Calculated properties

- MnIr₃ in Pm3̄m, cubic, (111) surface plane, 4.4 Å film: PBEsol net magnetic moment 0.7 μB/atom
- Hf₂NbB₆ in P6/mmm, hexagonal: OFR2 volume 10 Å³/atom
- GeBi₂Te₄ in R3̄m, rhombohedral, Pd-on-Ge substitution (Pd(Ge)), 1 in 4: LDA (remark: doubtful) net spin moment of the cell 0.457 μB, largest spin moment on one atom 0.123 μB
- PdRhNi₂AsP in P4mm, tetragonal: PET-OMat-S (machine-learned potential) elastic constant C44 33.87 GPa, energy of mixing from Rh2Ni2AsP and Pd2Ni2AsP in the P4mm structure 1.893 meV/atom, Poisson's ratio (Hill average) 0.397
- NiCu2Sn4 in R-3m: PBEsol density of states within about 0.2 eV of the Fermi level 0.391 states/eV per atom, shear modulus (Hill average) 35.41 GPa, Young's modulus (Hill average) 94.08 GPa, elastic constant C11 135.3 GPa, elastic constant C12 78.88 GPa, elastic constant C13 63.75 GPa
- rammelsbergite (NiAs₂) in Pnnm, orthorhombic: PBEsol density of states within about 0.2 eV of the Fermi level 0.409 states/eV per atom
- ordered Hg₀.₅Zn₀.₅Se in I4̄2d, tetragonal, (110) surface plane, 8.3 Å film: PBEsol calculated smallest direct gap 1.100 eV
- Ba2CaPd3O6 in Fmmm: LDA+U calculated widest gap near the Fermi level 1.288 eV, calculated gap between filled and empty levels 1.288 eV
- Bi₂S₂Se in Immm, orthorhombic, (010) surface plane, 8.3 Å film: HSE06 electron affinity 4.4 eV
- TiAl3N4 in I4/mmm: HSE06 density of states within about 0.2 eV of the Fermi level 0.227 states/eV per atom
- hexagonal Y₂O₃ in P3̄m1, trigonal: HSE06 calculated widest gap near the Fermi level 5.787 eV, calculated gap between filled and empty levels 5.787 eV; vs measured: Y2O3 (Ia-3): band gap 5.6 eV (approximate)
- VTa₂NbC₄ in R3m, rhombohedral, neutral missing Nb atom (Va(Nb)), 32-atom cell, from the pure elements: PBEsol formation energy 5.0 eV
- HfV₃Al₂C₂ in P3m1, trigonal, Mo-on-vanadium substitution (Mo(V)) (site 3 of 3), 1 in 12: SOGGA11 density of states within about 0.4 eV of the Fermi level 0.579 states/eV per atom
- CsF₂ in I4/mmm, tetragonal: HISS+SOC density of states within about 0.4 eV of the Fermi level 0.360 states/eV per atom
- ordered InAs₀.₅Sb₀.₅ in Pm, monoclinic, neutral antisite Sb on the In sublattice (Sb(In)) (site 3 of 6), 24-atom cell, from the pure elements: r2SCAN formation energy 1.8 eV
- NbPO₅ in P4/nmm, tetragonal, Ta-on-Nb substitution (Ta(Nb)), 1 in 4: LDA (remark: doubtful: it includes the strain energy of another functional's geometry) substitution energy -0.4 eV
- RaCrS₂ in P4/nmm, tetragonal: PBEsol bulk modulus 56 GPa
- ZnW₈N₉ in R3m, rhombohedral, far pair: PBEsol (remark: doubtful: the average over energy may be far from the value at the Fermi level itself, and can even change the other way) density of states within about 0.4 eV of the Fermi level 0.430 states/eV per atom
- wolframite-type GaTaO₄ in P2/c, monoclinic, (001) surface plane, 7.4 Å film: SCAN+rVV10 electron affinity 3.7 eV
- Na₂LiAu₃ in P6₃/mmc, hexagonal: PBEsol density of states within about 0.4 eV of the Fermi level 0.251 states/eV per atom
- VO₂ in I4/m, tetragonal, (100) surface plane, 10.0 Å film: LDA net magnetic moment 0.3 μB/atom
- Sc₄Ni₅Zn in P4/mmm, tetragonal, (110) surface plane, 6.6 Å film: HSEsol density of states within about 0.2 eV of the Fermi level 0.500 states/eV per atom
- Sr2CrTaO6 in I4/m, neutral O vacancy (6-fold site), 30-atom cell: HISS (remark: not the ground state) calculated widest gap near the Fermi level 1.706 eV, calculated gap between filled and empty levels 1.706 eV, net spin moment of the cell 9 μB, largest spin moment on one atom 2.985 μB
- Li₄Mg₂Sn₂SeS₇ in P1, triclinic: r2SCAN mean distance from Se to its 4 nearest neighbours 2.558 Å
- EuMoO₄ in C2/c, monoclinic, S-on-O substitution (S(O)), 1 in 16: HSE06 (remark: doubtful: the cell isn't fully relaxed) calculated widest gap near the Fermi level 1.199 eV, calculated gap between filled and empty levels 1.199 eV, net spin moment of the cell 28 μB, largest spin moment on one atom 6.872 μB
- Bi₂STeI₂ in Pm, monoclinic, sheet, 1 layer: HSE06+D3 (remark: doubtful) ionization energy 6.6 eV
- ZrSiO4 in I41/amd, V substituting for Zr, 1 in 8: rVV10+U net spin moment of the cell 0.999 μB, largest spin moment on one atom 1.046 μB
- CsRbCaCl4, (100) film, about 8 Å thick, with Ba for the outermost Ca: HSEsol electron affinity 1.4 eV
- ordered Na₀.₂₅Li₀.₇₅O in Cm, monoclinic: r²SCANh calculated band gap 3.7 eV
- Si₂C in Cm, monoclinic, N-on-C substitution (N(C)) (site 1 of 4), 1 in 12: LDA (remark: doubtful: it includes the strain energy of another functional's geometry) substitution energy -0.6 eV
- In2Se in Cmcm, (001) surface, 15.0 Å film: r2SCAN surface energy 0.2 J/m2
- V3Cr5 in P4/mmm: PBEsol volume 12 Å³/atom